First-principles data

Calculations on Mo3Ga (100) on germanium monosulfide (001) with r2SCAN+rVV10 yield a smallest cross-interface atomic separation of 2.36 Å and a potential step due to the interface dipole of -0.59 eV.
With r2SCAN+rVV10, we obtain for I4/mmm TiAl3(112) on P63mc BeO(10-10) a smallest cross-interface atomic separation of 1.99 Å and a potential step due to the interface dipole of 0.62 eV.